silicon-I, yttrium substitutional, -1 charge state, Y displaced from the lattice site on relaxation, without phonon–carrier scattering by HSE06 (partly with r²SCAN force constants) + T-matrix and Boltzmann transport (remark: the same calculation in r2SCAN missed its lab check on dopants that give free carriers; from a small supercell, whose images affect the defect strongly; rough, as an atom is too loosely held to be harmonic) → defect density threshold for 10% suppression of κph at room temperature 1.3e+18 per cm³, defect density threshold for 50% suppression of κph at room temperature 2.2e+19 per cm³